Calculations on P(As) in lautite (CuAsS) (x_P = 12.5%) with rev-vdW-DF2 yield a density of states within about 0.4 eV of the Fermi energy of 0.103 states/eV per atom. With PBEsol, we obtain for a vanadium atom occupying a Ti lattice site in ZrTiInC in No. 187 (x_V = 25%) a density of states within about 0.4 eV of the Fermi energy of 0.416 states/eV per atom.